Computed values

Within a calculation of the electrons' pair interaction (RPA screening on LDA's bands), rock salt indium phosphide is found to have a Fermi-surface-averaged screened Coulomb interaction μ of 0.35.

CaNiBN in #129 was studied in a calculation of the electrons' pair interaction (RPA screening on LDA's bands), where its Fermi-surface-averaged screened Coulomb interaction μ equals 0.16.

Within a calculation of the electrons' pair interaction (RPA screening on LDA's bands), Ba4PbBi5 in #12 is found to have a Fermi-surface-averaged screened Coulomb interaction μ of 0.26.

Within a calculation of the electrons' pair interaction (RPA screening on LDA's bands), ScBeSi in #187 is found to have a Fermi-surface-averaged screened Coulomb interaction μ of 0.26.